Simulation summary

With r²SCAN, we obtain for EuYbPd$_{2}$Pb$_{4}$ [Amm2] a mean atomic volume of 25.3 Å³ per atom.
Calculations on C$_{15}$H$_{19}$ClN$_{2}$Pd [P$\bar{1}$] with r2SCAN+rVV10 yield an electron effective mass m$_{n}$* (density of states) of 10 m₀, a CB effective density of states at 300 K of 8.2e+20 cm^-3, a splitting between the lowest and second-lowest conduction bands of 0.16 eV, a hole DOS mass m$_{dh}$ of 17 m₀, a valence-band effective DOS at 300 K of 1.7e+21 cm^-3 and a valence-band separation E$_{v1}$ − E$_{v2}$ of 0.67 eV.
With r²SCAN, we obtain for Cu2NpIrO8 [Cmmm] a total DOS at the Fermi energy calculated with SOC of 0.40 per eV per atom.
Calculations on CaCu$_{2}$GaF$_{8}$ [C2/m] with r2SCAN+U yield a μ_0M_s of 0.076 T and a spin polarization at E$_{F}$ of -100 %.
Calculations on Tl$_{3}$Ce$_{2}$BiS$_{6}$ [C2/m] with HSE yield a computed direct band gap of 2.46 eV.
Calculations on Mg3Rh2IrIn3 [P-62m] with r²SCAN yield a DOS at the Fermi level of 0.44 per eV per atom.
Calculations on Ac2SF4 [R-3m] with r2SCAN+SOC yield a spin splitting ΔE$_{VB}$ of 0.00 meV, a linear-in-k valence-band spin-splitting parameter of 0.00 eV Å, a conduction band spin-splitting energy of 0.00 meV and a linear spin-splitting coefficient of the conduction band of 0.00 eV Å.
Calculations on ZrAuZnSn [Pmmm] with r²SCAN yield an unscreened Drude plasma energy of 4.82 eV, a smallest eigenvalue of the unscreened plasma frequency tensor of 4.26 eV, an energy of the lowest-lying plasmon of 13.89 eV, a percentage of solar radiation absorbed by an opaque slab of 46 %, a visible light transmittance of a 10 nm film of 19 % and a width of the hyperbolic frequency range of 0.00 eV.